Compound	Case	Functional	Remark	log₁₀ of uptake rate on oxidized Mo over SiO2 (lower limit, 150 °C)	log₁₀ of uptake rate on oxidized Mo over SiO2 (lower limit, 250 °C)	Upper limit of lg(R_Mo,ox/R_SiO2) at T = 150 °C	Upper limit of lg(R_Mo,ox/R_SiO2) at T = 250 °C
OH-terminated amorphous MoO3 (4.1 groups/nm², a model for natively oxidized Mo) relative to OH-terminated amorphous SiO2 (4.1 groups/nm²)	initial uptake of HfCl4 after the inhibitor acetic acid (100 Pa; a full layer wherever it stays), partial pressure of the precursor: 10 Pa	transition-state theory on HSE06-D3(BJ)//r2SCAN+rVV10 (no better than guessing on published processes)	r2SCAN+rVV10 missed its lab check on sticking probabilities; first steps on ideal surfaces, not a film's selectivity; one patch of a glass that a learned potential made; the limits are for a further step that takes 1 s or no time; the slab has a lower form; this approach missed its lab check on selectivity; uptake on SiO2 may be too low; uptake on oxidised Mo is rough	-6.7	-5.0	3.1	2.6